Relaxed structures from a DFT study of Co(EtCp)2 adsorbed on Si-terminated CoSi2(111) precovered with 2.0 (EtCp) per nm²

They can include metastable forms and reference structures, such as a clean host or a free molecule. Learned potentials proposed many of the starting structures, and made any amorphous part.

A slab (C21Co48H27Si96), relaxed in rev-vdW-DF2 with the first 72 atoms held:
192
Lattice="13.1029 0 0 -6.5515 11.3475 0 0 0 32.5" pbc="T T F"
Si 4.368 0 6
Si 10.919 0 6
Si 1.092 1.891 6
Si 7.643 1.891 6
Si -2.184 3.783 6
Si 4.368 3.783 6
Si 1.092 5.674 6
Si 7.643 5.674 6
Si -2.184 7.565 6
Si 4.368 7.565 6
Si -5.46 9.456 6
Si 1.092 9.456 6
Co 2.184 0 6.772
Co 8.735 0 6.772
Co -1.092 1.891 6.772
Co 5.46 1.891 6.772
Co 2.184 3.783 6.772
Co 8.735 3.783 6.772
Co -1.092 5.674 6.772
Co 5.459 5.674 6.772
Co -4.368 7.565 6.772
Co 2.184 7.565 6.772
Co -1.092 9.456 6.772
Co 5.459 9.456 6.772
Si 0 0 7.544
Si 6.551 0 7.544
Si 3.276 1.891 7.544
Si 9.827 1.891 7.544
Si 0 3.783 7.544
Si 6.551 3.783 7.544
Si -3.276 5.674 7.544
Si 3.276 5.674 7.544
Si 0 7.565 7.544
Si 6.551 7.565 7.544
Si -3.276 9.456 7.544
Si 3.276 9.456 7.544
Si 2.184 0 9.088
Si 8.735 0 9.088
Si -1.092 1.891 9.088
Si 5.46 1.891 9.088
Si 2.184 3.783 9.088
Si 8.735 3.783 9.088
Si -1.092 5.674 9.088
Si 5.459 5.674 9.088
Si -4.368 7.565 9.088
Si 2.184 7.565 9.088
Si -1.092 9.456 9.088
Si 5.459 9.456 9.088
Co 0 0 9.861
Co 6.551 0 9.861
Co 3.276 1.891 9.861
Co 9.827 1.891 9.861
Co 0 3.783 9.861
Co 6.551 3.783 9.861
Co -3.276 5.674 9.861
Co 3.276 5.674 9.861
Co 0 7.565 9.861
Co 6.551 7.565 9.861
Co -3.276 9.456 9.861
Co 3.276 9.456 9.861
Si 4.368 0 10.633
Si 10.919 0 10.633
Si 1.092 1.891 10.633
Si 7.643 1.891 10.633
Si -2.184 3.783 10.633
Si 4.368 3.783 10.633
Si 1.092 5.674 10.633
Si 7.643 5.674 10.633
Si -2.184 7.565 10.633
Si 4.368 7.565 10.633
Si -5.46 9.456 10.633
Si 1.092 9.456 10.633
Si 3.273 1.888 12.176
Si 9.839 1.873 12.184
Si 0.004 3.779 12.182
Si 6.53 3.784 12.183
Si -3.265 5.693 12.183
Si 3.274 5.672 12.175
Si 0 7.564 12.176
Si 6.548 7.567 12.182
Si -3.279 9.457 12.177
Si 3.277 9.454 12.177
Si -6.55 11.346 12.175
Si -0.004 11.343 12.182
Co 7.646 1.897 12.908
Co 10.915 3.784 12.91
Co 7.648 5.671 12.91
Co 1.093 1.894 12.957
Co 4.353 3.78 12.976
Co 1.093 5.667 12.95
Co -2.177 7.579 12.977
Co 4.369 7.566 12.955
Co 1.087 9.457 12.953
Co 7.636 9.453 12.953
Co -2.181 11.343 12.957
Co 4.376 11.335 12.977
Si 8.734 0.001 13.679
Si -1.091 1.893 13.687
Si 5.461 1.89 13.685
Si 2.181 3.783 13.739
Si 8.737 3.785 13.69
Si -1.089 5.674 13.681
Si 5.461 5.675 13.681
Si -4.369 7.567 13.688
Si 2.182 7.563 13.673
Si -1.089 9.461 13.74
Si 5.461 9.453 13.74
Si -4.369 11.344 13.677
Si 7.66 1.92 15.198
Si 10.893 3.787 15.199
Si 7.661 5.654 15.199
Si 1.114 1.911 15.289
Si 4.3 3.786 15.326
Si 1.12 5.662 15.281
Si -2.148 7.632 15.325
Si 4.377 7.598 15.286
Si 1.068 9.447 15.287
Si 7.625 9.475 15.284
Si -2.182 11.327 15.29
Si 4.408 11.292 15.327
Co 2.184 0.006 15.943
Co 8.739 0.017 15.95
Co 2.189 7.568 15.94
Co 5.473 1.902 15.96
Co 12.001 1.903 15.963
Co 8.738 3.786 16.019
Co -1.101 5.675 15.954
Co 5.474 5.669 15.953
Co -4.364 7.558 15.965
Co 2.122 3.783 16.128
Co 5.5 9.408 16.129
Co -1.062 9.518 16.128
Si 6.604 0.08 16.603
Si 9.827 1.895 16.647
Si -0.088 3.794 16.606
Si 6.555 3.79 16.647
Si -3.272 5.676 16.646
Si 6.596 7.489 16.607
Si 0.024 0.059 16.77
Si 3.314 1.851 16.768
Si 3.318 5.724 16.758
Si 0.026 7.518 16.755
Si -3.328 9.457 16.767
Si 3.22 9.472 16.756
C 2.127 3.767 18.22
C 5.509 9.419 18.221
C -1.072 9.531 18.22
C 2.964 2.541 18.596
C 2.977 4.994 18.567
C -0.433 8.182 18.565
C -2.55 9.419 18.595
C 4.021 9.542 18.566
C 6.153 10.755 18.597
H 1.147 3.778 18.727
H 5.988 8.563 18.727
H -0.57 10.375 18.724
H 5.522 1.459 19.044
H -0.739 2.164 19.047
H 8.337 7.741 19.041
H 2.451 5.776 19.141
H 0.509 8.246 19.135
H 3.606 8.695 19.139
H 2.429 1.755 19.157
C 4.189 4.439 19.213
C -1.519 7.409 19.211
H -2.966 10.276 19.154
H -6.002 10.686 19.158
C 3.896 10.869 19.212
C 11.629 0.194 19.259
C 4.182 3.08 19.257
C -2.693 8.095 19.257
H 9.931 2.457 19.613
H 6.99 3.419 19.613
H 5 5.07 19.584
H 9.304 5.492 19.614
H -1.378 6.391 19.58
H 2.944 11.256 19.582
C 11.898 1.545 19.84
C 5.218 2.171 19.838
C -3.998 7.651 19.837
C 10.682 2.277 20.401
C 6.459 2.858 20.4
C 9.082 6.233 20.4
H -0.428 1.439 20.622
H 4.738 1.549 20.619
H -4.299 8.378 20.616
H 7.162 2.118 20.811
H 10.971 3.255 20.812
H 8.09 5.993 20.81
H 10.198 1.702 21.205
H 6.203 3.564 21.205
H -3.282 6.105 21.206

A slab (C21Co48H27Si96), relaxed in rev-vdW-DF2 with the first 72 atoms held:
192
Lattice="13.1029 0 0 -6.5515 11.3475 0 0 0 32.5" pbc="T T F"
Si 4.368 0 6
Si 10.919 0 6
Si 1.092 1.891 6
Si 7.643 1.891 6
Si -2.184 3.783 6
Si 4.368 3.783 6
Si 1.092 5.674 6
Si 7.643 5.674 6
Si -2.184 7.565 6
Si 4.368 7.565 6
Si -5.46 9.456 6
Si 1.092 9.456 6
Co 2.184 0 6.772
Co 8.735 0 6.772
Co -1.092 1.891 6.772
Co 5.46 1.891 6.772
Co 2.184 3.783 6.772
Co 8.735 3.783 6.772
Co -1.092 5.674 6.772
Co 5.459 5.674 6.772
Co -4.368 7.565 6.772
Co 2.184 7.565 6.772
Co -1.092 9.456 6.772
Co 5.459 9.456 6.772
Si 0 0 7.544
Si 6.551 0 7.544
Si 3.276 1.891 7.544
Si 9.827 1.891 7.544
Si 0 3.783 7.544
Si 6.551 3.783 7.544
Si -3.276 5.674 7.544
Si 3.276 5.674 7.544
Si 0 7.565 7.544
Si 6.551 7.565 7.544
Si -3.276 9.456 7.544
Si 3.276 9.456 7.544
Si 2.184 0 9.088
Si 8.735 0 9.088
Si -1.092 1.891 9.088
Si 5.46 1.891 9.088
Si 2.184 3.783 9.088
Si 8.735 3.783 9.088
Si -1.092 5.674 9.088
Si 5.459 5.674 9.088
Si -4.368 7.565 9.088
Si 2.184 7.565 9.088
Si -1.092 9.456 9.088
Si 5.459 9.456 9.088
Co 0 0 9.861
Co 6.551 0 9.861
Co 3.276 1.891 9.861
Co 9.827 1.891 9.861
Co 0 3.783 9.861
Co 6.551 3.783 9.861
Co -3.276 5.674 9.861
Co 3.276 5.674 9.861
Co 0 7.565 9.861
Co 6.551 7.565 9.861
Co -3.276 9.456 9.861
Co 3.276 9.456 9.861
Si 4.368 0 10.633
Si 10.919 0 10.633
Si 1.092 1.891 10.633
Si 7.643 1.891 10.633
Si -2.184 3.783 10.633
Si 4.368 3.783 10.633
Si 1.092 5.674 10.633
Si 7.643 5.674 10.633
Si -2.184 7.565 10.633
Si 4.368 7.565 10.633
Si -5.46 9.456 10.633
Si 1.092 9.456 10.633
Si 0.012 0.02 12.173
Si 6.552 -0.001 12.174
Si 3.288 1.879 12.174
Si 9.851 1.877 12.178
Si 0.006 3.79 12.174
Si 6.525 3.778 12.178
Si -3.268 5.706 12.177
Si 3.294 5.695 12.182
Si 0.008 7.551 12.184
Si 6.55 7.569 12.172
Si -3.293 9.459 12.173
Si 3.26 9.467 12.184
Co 7.657 1.891 12.903
Co -2.185 3.801 12.904
Co 7.636 5.666 12.903
Co 1.107 1.923 12.968
Co 4.337 3.783 12.978
Co 1.118 5.653 12.954
Co -2.17 7.597 12.975
Co 4.383 7.603 12.953
Co 1.062 9.455 12.952
Co 7.613 9.457 12.967
Co -2.167 11.325 12.968
Co 4.392 11.329 12.979
Si 2.183 0.003 13.645
Si 8.741 -0.001 13.683
Si -1.088 1.91 13.67
Si 5.469 1.888 13.668
Si 8.738 3.786 13.669
Si -1.085 5.683 13.683
Si 5.456 5.679 13.684
Si 2.188 7.571 13.702
Si 8.727 7.562 13.667
Si 2.194 3.784 13.808
Si -1.097 9.454 13.802
Si 5.46 9.47 13.807
Si 7.683 1.905 15.185
Si 10.892 3.813 15.186
Si 7.637 5.64 15.184
Si 1.133 1.944 15.292
Si 4.328 3.754 15.311
Si 1.126 5.638 15.253
Si -2.19 7.621 15.307
Si 4.386 7.615 15.251
Si 1.044 9.452 15.252
Si 7.581 9.474 15.29
Si -2.159 11.29 15.291
Si 4.418 11.331 15.312
Co 2.185 0.005 15.884
Co -1.096 1.93 15.935
Co 5.495 1.883 15.934
Co 8.71 7.547 15.933
Co 8.737 3.785 15.992
Co -1.085 5.716 15.971
Co 5.426 5.663 15.973
Co 2.185 7.568 16.003
Co 2.217 11.327 15.97
Co 2.17 3.779 16.317
Co 5.474 9.447 16.318
Co -1.088 9.476 16.314
Si 6.649 0.104 16.597
Si 9.831 1.9 16.627
Si -0.131 3.82 16.597
Si 6.557 3.784 16.627
Si -3.279 5.678 16.624
Si 6.594 7.439 16.596
Si 0.069 0.118 16.737
Si 3.344 1.778 16.735
Si 3.288 5.735 16.658
Si 0.046 7.532 16.658
Si 3.222 9.441 16.66
Si -3.407 9.463 16.735
C 2.063 3.069 18.282
C 6.127 9.701 18.282
C -1.639 9.916 18.278
H 1.037 2.792 18.544
C 2.559 4.429 18.47
C -0.714 8.8 18.461
C 4.698 9.459 18.465
H -1.359 10.939 18.549
H 6.872 8.947 18.556
C 3.17 2.131 18.675
H 1.858 5.227 18.742
H 4.356 8.456 18.744
H 0.326 9.007 18.741
C -3.007 9.433 18.673
C 6.394 11.128 18.675
H 6 1.844 19.071
H -1.311 2.381 19.07
C 3.873 4.301 19.116
H 8.421 7.134 19.069
C -1.487 7.73 19.11
C 4.159 10.664 19.114
H 0.771 0.006 19.217
C 11.678 0.273 19.248
H 2.907 1.21 19.213
C 4.225 2.987 19.249
C -2.799 8.089 19.246
H -3.667 10.124 19.215
H 4.49 5.152 19.404
H -1.065 6.767 19.396
H 3.114 10.781 19.4
H 9.394 1.922 19.641
H 6.787 4.156 19.646
H 10.021 5.287 19.635
C -3.908 7.29 19.848
C 11.542 1.634 19.85
C 5.475 2.431 19.852
C 10.165 1.947 20.428
C 6.428 3.472 20.432
C 9.613 5.94 20.424
H 5.19 1.696 20.629
H -0.783 1.75 20.629
H -4.398 7.904 20.629
H 7.308 2.987 20.877
H 10.15 2.951 20.875
H 8.752 5.424 20.87
H 9.881 1.223 21.207
H 5.938 4.074 21.212
H -2.72 6.056 21.203

A slab (C21Co48H27Si96), relaxed in rev-vdW-DF2 with the first 72 atoms held:
192
Lattice="13.1029 0 0 -6.5515 11.3475 0 0 0 32.5" pbc="T T F"
Si 4.368 0 6
Si 10.919 0 6
Si 1.092 1.891 6
Si 7.643 1.891 6
Si -2.184 3.783 6
Si 4.368 3.783 6
Si 1.092 5.674 6
Si 7.643 5.674 6
Si -2.184 7.565 6
Si 4.368 7.565 6
Si -5.46 9.456 6
Si 1.092 9.456 6
Co 2.184 0 6.772
Co 8.735 0 6.772
Co -1.092 1.891 6.772
Co 5.46 1.891 6.772
Co 2.184 3.783 6.772
Co 8.735 3.783 6.772
Co -1.092 5.674 6.772
Co 5.459 5.674 6.772
Co -4.368 7.565 6.772
Co 2.184 7.565 6.772
Co -1.092 9.456 6.772
Co 5.459 9.456 6.772
Si 0 0 7.544
Si 6.551 0 7.544
Si 3.276 1.891 7.544
Si 9.827 1.891 7.544
Si 0 3.783 7.544
Si 6.551 3.783 7.544
Si -3.276 5.674 7.544
Si 3.276 5.674 7.544
Si 0 7.565 7.544
Si 6.551 7.565 7.544
Si -3.276 9.456 7.544
Si 3.276 9.456 7.544
Si 2.184 0 9.088
Si 8.735 0 9.088
Si -1.092 1.891 9.088
Si 5.46 1.891 9.088
Si 2.184 3.783 9.088
Si 8.735 3.783 9.088
Si -1.092 5.674 9.088
Si 5.459 5.674 9.088
Si -4.368 7.565 9.088
Si 2.184 7.565 9.088
Si -1.092 9.456 9.088
Si 5.459 9.456 9.088
Co 0 0 9.861
Co 6.551 0 9.861
Co 3.276 1.891 9.861
Co 9.827 1.891 9.861
Co 0 3.783 9.861
Co 6.551 3.783 9.861
Co -3.276 5.674 9.861
Co 3.276 5.674 9.861
Co 0 7.565 9.861
Co 6.551 7.565 9.861
Co -3.276 9.456 9.861
Co 3.276 9.456 9.861
Si 4.368 0 10.633
Si 10.919 0 10.633
Si 1.092 1.891 10.633
Si 7.643 1.891 10.633
Si -2.184 3.783 10.633
Si 4.368 3.783 10.633
Si 1.092 5.674 10.633
Si 7.643 5.674 10.633
Si -2.184 7.565 10.633
Si 4.368 7.565 10.633
Si -5.46 9.456 10.633
Si 1.092 9.456 10.633
Si 0 0 12.174
Si 6.555 0.004 12.18
Si 3.272 1.904 12.172
Si 9.845 1.886 12.188
Si 0.005 3.788 12.183
Si 6.536 3.784 12.185
Si -3.26 5.678 12.169
Si 3.265 5.675 12.175
Si 0.001 7.55 12.171
Si 6.551 7.566 12.179
Si -3.275 9.444 12.19
Si 3.286 9.454 12.172
Co 4.368 0.006 12.927
Co 1.098 1.893 12.944
Co 7.651 1.897 12.922
Co -2.183 3.793 12.94
Co 7.653 5.67 12.919
Co 1.092 9.458 12.934
Co 7.638 9.457 12.948
Co 4.356 3.788 12.977
Co 1.088 5.672 12.974
Co -2.175 7.557 12.983
Co 4.373 7.567 12.958
Co 4.376 11.337 12.973
Si 2.185 0.001 13.683
Si 8.74 0.003 13.673
Si -1.086 1.895 13.676
Si 5.46 1.895 13.68
Si 2.179 3.788 13.741
Si 8.74 3.786 13.694
Si 5.462 5.676 13.671
Si -4.368 7.563 13.679
Si 2.184 7.567 13.671
Si -1.092 9.457 13.664
Si 5.463 9.454 13.738
Si -1.085 5.67 13.75
Si 4.37 0.004 15.237
Si 7.644 1.904 15.227
Si 10.89 3.809 15.248
Si 7.653 5.649 15.209
Si 1.097 9.467 15.248
Si 1.132 1.885 15.255
Si 4.301 3.789 15.326
Si 1.104 5.699 15.311
Si -2.145 7.506 15.33
Si 4.379 7.606 15.289
Si 7.629 9.473 15.266
Si 4.401 11.282 15.321
Co 8.732 0.014 15.949
Co 12 1.881 15.945
Co 5.469 5.675 15.943
Co 2.196 7.587 15.938
Co -1.088 9.468 15.936
Co 2.188 -0.001 15.974
Co 5.458 1.895 15.959
Co 8.735 3.789 16.013
Co 8.736 7.556 15.954
Co 2.121 3.792 16.119
Co -1.059 5.615 16.143
Co 5.513 9.417 16.135
Si -0.04 3.699 16.537
Si 6.561 0.013 16.602
Si 9.832 1.89 16.63
Si 6.549 3.787 16.629
Si 6.597 7.492 16.595
Si -3.278 9.456 16.589
Si 0.032 7.623 16.744
Si 0.027 0.068 16.784
Si 3.307 1.845 16.765
Si 3.314 5.725 16.76
Si 9.763 5.687 16.79
Si 3.223 9.476 16.754
C 2.161 3.806 18.225
C -1.068 5.73 18.242
C 5.521 9.458 18.227
C 2.976 2.562 18.585
C 3.038 5.019 18.575
C -2.554 5.859 18.595
C -0.417 7.071 18.589
C 4.031 9.569 18.562
C 6.152 10.8 18.613
H 6.008 8.607 18.73
H 1.194 3.826 18.751
H -0.594 4.886 18.762
H -1.369 9.973 18.883
H 5.502 1.408 19.018
H 2.432 1.783 19.145
H -0.789 2.212 19.053
H 3.621 8.72 19.137
C 4.212 3.071 19.239
C 4.249 4.429 19.199
H 10.14 5.031 19.196
H 2.541 5.793 19.185
H 0.522 7.007 19.161
C -2.67 7.205 19.205
C -1.49 7.881 19.225
H -6.008 10.738 19.181
C 3.888 10.897 19.205
C 11.615 0.23 19.263
H 7.034 3.323 19.578
H 5.073 5.04 19.572
H -3.615 7.604 19.583
H 0.911 9.352 19.63
H 2.93 11.274 19.569
H 9.882 2.453 19.657
C -1.267 9.272 19.736
C 5.225 2.132 19.811
C 11.869 1.581 19.85
C 10.646 2.283 20.434
C 6.489 2.78 20.368
H -2.072 9.533 20.443
C 0.108 9.5 20.37
H -0.444 1.484 20.62
H 4.73 1.524 20.594
H 0.195 10.53 20.747
H 7.17 2.018 20.776
H 10.922 3.26 20.857
H 10.184 1.687 21.236
H 6.259 3.493 21.174
H 0.289 8.812 21.211

A slab (C21Co48H27Si96), relaxed in rev-vdW-DF2 with the first 72 atoms held:
192
Lattice="13.1029 0 0 -6.5515 11.3475 0 0 0 32.5" pbc="T T F"
Si 4.368 0 6
Si 10.919 0 6
Si 1.092 1.891 6
Si 7.643 1.891 6
Si -2.184 3.783 6
Si 4.368 3.783 6
Si 1.092 5.674 6
Si 7.643 5.674 6
Si -2.184 7.565 6
Si 4.368 7.565 6
Si -5.46 9.456 6
Si 1.092 9.456 6
Co 2.184 0 6.772
Co 8.735 0 6.772
Co -1.092 1.891 6.772
Co 5.46 1.891 6.772
Co 2.184 3.783 6.772
Co 8.735 3.783 6.772
Co -1.092 5.674 6.772
Co 5.459 5.674 6.772
Co -4.368 7.565 6.772
Co 2.184 7.565 6.772
Co -1.092 9.456 6.772
Co 5.459 9.456 6.772
Si 0 0 7.544
Si 6.551 0 7.544
Si 3.276 1.891 7.544
Si 9.827 1.891 7.544
Si 0 3.783 7.544
Si 6.551 3.783 7.544
Si -3.276 5.674 7.544
Si 3.276 5.674 7.544
Si 0 7.565 7.544
Si 6.551 7.565 7.544
Si -3.276 9.456 7.544
Si 3.276 9.456 7.544
Si 2.184 0 9.088
Si 8.735 0 9.088
Si -1.092 1.891 9.088
Si 5.46 1.891 9.088
Si 2.184 3.783 9.088
Si 8.735 3.783 9.088
Si -1.092 5.674 9.088
Si 5.459 5.674 9.088
Si -4.368 7.565 9.088
Si 2.184 7.565 9.088
Si -1.092 9.456 9.088
Si 5.459 9.456 9.088
Co 0 0 9.861
Co 6.551 0 9.861
Co 3.276 1.891 9.861
Co 9.827 1.891 9.861
Co 0 3.783 9.861
Co 6.551 3.783 9.861
Co -3.276 5.674 9.861
Co 3.276 5.674 9.861
Co 0 7.565 9.861
Co 6.551 7.565 9.861
Co -3.276 9.456 9.861
Co 3.276 9.456 9.861
Si 4.368 0 10.633
Si 10.919 0 10.633
Si 1.092 1.891 10.633
Si 7.643 1.891 10.633
Si -2.184 3.783 10.633
Si 4.368 3.783 10.633
Si 1.092 5.674 10.633
Si 7.643 5.674 10.633
Si -2.184 7.565 10.633
Si 4.368 7.565 10.633
Si -5.46 9.456 10.633
Si 1.092 9.456 10.633
Si 0.004 0.006 12.195
Si 6.557 0.01 12.174
Si 3.277 1.905 12.173
Si 9.821 1.886 12.168
Si 0.006 3.792 12.174
Si 6.556 3.789 12.195
Si -3.274 5.687 12.173
Si 3.269 5.669 12.168
Si 0.004 7.571 12.195
Si 6.557 7.575 12.174
Si -3.282 9.451 12.168
Si 3.277 9.47 12.173
Co 4.361 0.002 12.899
Co 10.912 3.784 12.899
Co 4.36 7.567 12.899
Co 10.899 0.004 12.978
Co 1.111 1.925 12.951
Co 7.654 1.877 12.977
Co 4.347 3.787 12.978
Co 1.103 5.659 12.977
Co 7.662 5.708 12.951
Co -2.204 7.569 12.978
Co -5.449 9.441 12.977
Co 1.111 9.49 12.951
Si 2.184 0.009 13.676
Si -1.088 1.899 13.657
Si 5.459 1.896 13.676
Si 8.735 3.792 13.675
Si -1.093 5.679 13.676
Si 5.463 5.681 13.657
Si 2.184 7.574 13.676
Si -1.088 9.464 13.657
Si 5.458 9.461 13.676
Si 8.739 0.011 13.806
Si 2.188 3.794 13.806
Si -4.364 7.576 13.806
Si -2.179 3.777 15.162
Si 4.373 7.56 15.162
Si -2.179 11.342 15.162
Si 10.884 0.022 15.31
Si 1.134 1.924 15.257
Si 7.693 1.872 15.3
Si 4.333 3.804 15.31
Si 1.141 5.655 15.3
Si 7.685 5.706 15.257
Si -2.219 7.587 15.31
Si -5.41 9.437 15.3
Si 1.134 9.489 15.257
Co -1.062 1.893 15.932
Co 5.49 5.676 15.932
Co -1.062 9.458 15.932
Co 2.208 0.015 15.966
Co 5.461 1.896 15.961
Co 8.759 3.798 15.966
Co -1.091 5.679 15.961
Co 2.208 7.58 15.966
Co 5.46 9.461 15.961
Co 8.734 0.017 16.33
Co 2.183 3.8 16.33
Co -4.369 7.582 16.33
Si 0.02 0.003 16.589
Si 6.44 0.003 16.586
Si 3.319 1.834 16.638
Si -0.111 3.786 16.586
Si 6.572 3.785 16.589
Si -3.232 5.616 16.638
Si 0.02 7.568 16.589
Si 6.44 7.568 16.585
Si 3.319 9.399 16.638
Si 9.916 2.018 16.766
Si 3.365 5.8 16.766
Si -3.187 9.582 16.766
C 8.63 0.69 18.312
C 2.079 4.472 18.313
C -4.473 8.254 18.312
C 2.605 3.125 18.49
C -3.947 6.907 18.489
C 2.604 10.69 18.49
H 7.601 0.95 18.584
H 1.051 4.733 18.584
H 7.602 8.514 18.584
C 9.725 1.647 18.697
C 3.175 5.43 18.696
C -3.377 9.211 18.696
H 1.928 2.305 18.754
H 8.479 6.087 18.753
H 1.928 9.87 18.754
H -0.604 2.055 19.079
C 3.924 3.272 19.119
H 5.949 5.836 19.078
C -2.628 7.053 19.119
H -0.603 9.618 19.078
C 3.924 10.837 19.12
H 9.451 2.569 19.225
H 2.901 6.351 19.225
H -3.651 10.133 19.225
C 10.801 0.81 19.258
C 4.251 4.592 19.257
C -2.301 8.374 19.257
H 4.56 2.43 19.391
H -1.992 6.212 19.391
H 4.56 9.996 19.392
H 6.877 3.534 19.526
H 0.324 7.315 19.526
H -6.227 11.1 19.528
C 12.041 1.401 19.848
C 5.491 5.182 19.847
C -1.061 8.964 19.847
C -0.036 0.391 20.352
C 6.517 4.172 20.351
C -0.035 7.953 20.351
H 11.744 2.083 20.667
H 5.195 5.865 20.666
H -1.357 9.646 20.667
H 0.836 0.904 20.785
H 7.389 4.684 20.784
H 0.838 8.465 20.784
H 6.092 3.516 21.125
H -0.46 7.298 21.125
H 6.091 11.083 21.127

A slab (C35Co49H45Si96, net moment 0.5 μB), relaxed in rev-vdW-DF2 with the first 72 atoms held:
225
Lattice="13.1029 0 0 -6.5515 11.3475 0 0 0 35" pbc="T T F"
Si 4.368 0 6
Si 10.919 0 6
Si 1.092 1.891 6
Si 7.643 1.891 6
Si -2.184 3.783 6
Si 4.368 3.783 6
Si 1.092 5.674 6
Si 7.643 5.674 6
Si -2.184 7.565 6
Si 4.368 7.565 6
Si -5.46 9.456 6
Si 1.092 9.456 6
Co 2.184 0 6.772
Co 8.735 0 6.772
Co -1.092 1.891 6.772
Co 5.46 1.891 6.772
Co 2.184 3.783 6.772
Co 8.735 3.783 6.772
Co -1.092 5.674 6.772
Co 5.459 5.674 6.772
Co -4.368 7.565 6.772
Co 2.184 7.565 6.772
Co -1.092 9.456 6.772
Co 5.459 9.456 6.772
Si 0 0 7.544
Si 6.551 0 7.544
Si 3.276 1.891 7.544
Si 9.827 1.891 7.544
Si 0 3.783 7.544
Si 6.551 3.783 7.544
Si -3.276 5.674 7.544
Si 3.276 5.674 7.544
Si 0 7.565 7.544
Si 6.551 7.565 7.544
Si -3.276 9.456 7.544
Si 3.276 9.456 7.544
Si 2.184 0 9.088
Si 8.735 0 9.088
Si -1.092 1.891 9.088
Si 5.46 1.891 9.088
Si 2.184 3.783 9.088
Si 8.735 3.783 9.088
Si -1.092 5.674 9.088
Si 5.459 5.674 9.088
Si -4.368 7.565 9.088
Si 2.184 7.565 9.088
Si -1.092 9.456 9.088
Si 5.459 9.456 9.088
Co 0 0 9.861
Co 6.551 0 9.861
Co 3.276 1.891 9.861
Co 9.827 1.891 9.861
Co 0 3.783 9.861
Co 6.551 3.783 9.861
Co -3.276 5.674 9.861
Co 3.276 5.674 9.861
Co 0 7.565 9.861
Co 6.551 7.565 9.861
Co -3.276 9.456 9.861
Co 3.276 9.456 9.861
Si 4.368 0 10.633
Si 10.919 0 10.633
Si 1.092 1.891 10.633
Si 7.643 1.891 10.633
Si -2.184 3.783 10.633
Si 4.368 3.783 10.633
Si 1.092 5.674 10.633
Si 7.643 5.674 10.633
Si -2.184 7.565 10.633
Si 4.368 7.565 10.633
Si -5.46 9.456 10.633
Si 1.092 9.456 10.633
Si 0.005 -0.001 12.175
Si 3.277 1.892 12.173
Si 9.851 1.862 12.185
Si 0.007 3.789 12.18
Si 6.539 3.774 12.181
Si -3.262 5.69 12.181
Si 3.286 5.689 12.181
Si -0.006 7.566 12.178
Si 6.556 7.566 12.178
Si -3.296 9.455 12.177
Si 3.273 9.457 12.184
Si -0.004 11.344 12.18
Co 1.092 1.896 12.945
Co 7.659 1.885 12.912
Co -2.185 3.785 12.909
Co 1.098 5.676 12.949
Co 7.651 5.665 12.903
Co 1.086 9.459 12.936
Co -2.182 11.342 12.945
Co 4.36 3.784 12.969
Co -2.186 7.579 12.972
Co 4.391 7.595 12.969
Co 7.611 9.45 12.988
Co 4.391 11.315 12.991
Si 2.184 0.001 13.661
Si -1.088 1.896 13.682
Si 5.466 1.89 13.679
Si 2.187 3.788 13.731
Si 8.74 3.781 13.686
Si -1.087 5.679 13.69
Si 5.467 5.674 13.67
Si 2.187 7.568 13.683
Si 8.731 7.56 13.687
Si -1.096 9.46 13.727
Si 2.189 11.341 13.699
Si 5.464 9.46 13.833
Si 7.672 1.906 15.2
Si 10.893 3.799 15.197
Si 7.66 5.649 15.19
Si 1.052 9.439 15.245
Si 1.114 1.922 15.263
Si 4.302 3.771 15.317
Si 1.12 5.655 15.281
Si -2.151 7.631 15.318
Si 4.381 7.603 15.284
Si 7.597 9.481 15.323
Si -2.18 11.329 15.275
Si 4.407 11.329 15.323
Co 2.185 0.017 15.915
Co 5.453 5.668 15.941
Co -1.104 1.915 15.96
Co 5.489 1.893 15.955
Co 8.737 3.785 16.013
Co -1.102 5.684 15.969
Co 2.186 7.566 15.962
Co 8.73 7.564 15.959
Co 2.2 11.339 15.994
Co 2.126 3.764 16.118
Co -1.058 9.52 16.114
Co 5.471 9.459 16.338
Si 6.603 0.072 16.612
Si 9.822 1.904 16.647
Si -0.092 3.804 16.613
Si 6.552 3.792 16.631
Si -3.28 5.681 16.648
Si 6.602 7.443 16.592
Si 3.203 9.436 16.648
Si -3.328 9.467 16.743
Si 0.075 0.125 16.771
Si 3.33 1.841 16.764
Si 3.308 5.72 16.754
Si 0.025 7.516 16.768
C 2.172 3.688 18.194
C -1.092 9.566 18.196
C 6.133 9.696 18.31
C 2.998 4.938 18.539
C 4.706 9.472 18.486
C 3.024 2.475 18.601
C -0.448 8.215 18.556
H 6.872 8.932 18.561
C -2.578 9.458 18.577
H 1.186 3.671 18.689
H 4.342 8.47 18.739
H -0.597 10.407 18.716
C 6.418 11.115 18.711
H 8.388 7.591 18.984
H 5.641 1.487 19.058
H -1.232 2.376 19.085
H 2.45 5.704 19.121
H 0.503 8.302 19.112
H -2.99 10.326 19.122
C 4.175 10.68 19.133
H 2.5 1.696 19.184
C 4.219 4.404 19.197
C -1.532 7.469 19.242
H -5.746 11.332 19.24
C 11.708 0.275 19.281
C 4.229 3.047 19.262
C -2.705 8.152 19.278
H 3.124 10.822 19.384
H 5.034 5.047 19.535
H 9.445 1.934 19.599
H -1.41 6.449 19.611
H 7.023 3.469 19.696
C -4.011 7.685 19.836
C 11.585 1.643 19.868
C 5.284 2.17 19.856
H 9.473 5.542 19.924
H 0.196 5.123 20.056
H 2.561 7.55 20.342
C 10.198 1.983 20.402
C 6.477 2.899 20.465
H -4.43 8.48 20.484
H 4.807 1.509 20.608
C 9.128 6.355 20.583
H -0.756 1.757 20.664
H 10.171 3.003 20.812
H 5.017 7.459 20.767
H 7.184 2.185 20.913
H 8.124 6.083 20.944
H 2.532 4.228 21.072
C 0.336 4.715 21.055
H 9.891 1.287 21.2
H 6.165 3.606 21.251
C 2.955 7.855 21.328
H 0.006 8.158 21.344
H 3.078 8.953 21.264
H -3.302 6.406 21.455
C 1.576 4.238 21.594
H 4.236 6.114 21.626
C 4.317 7.21 21.577
H -1.727 4.825 21.941
C -0.683 4.545 22.044
C 0.508 7.812 22.247
C 1.924 7.569 22.378
H 4.024 3.025 22.51
H 4.762 7.567 22.518
Co 0.802 5.828 22.708
C 1.348 3.826 22.939
C -0.054 4.035 23.216
C 3.802 3.451 23.499
H 4.042 4.524 23.461
C -0.13 7.51 23.484
C 2.139 7.073 23.699
H -1.197 7.574 23.685
H 2.144 2.138 23.936
C 2.342 3.225 23.887
H 3.092 6.759 24.116
H 4.477 2.977 24.226
H -0.542 3.834 24.167
C 0.872 7.007 24.371
H 2.151 3.606 24.904
H 0.707 6.647 25.384
